InGaZnO4 (amorphous, quench rate = 3 K/ps), Zn atom (bonded to 4 O at 1.91 to 2.02 Å), pristine structure from quench run 2; HSE06 on r2SCAN geometries (remark: such values missed their lab check; a learned potential made the glass); ⁶⁷Zn NMR quadrupolar coupling parameter C_Q -20.5 MHz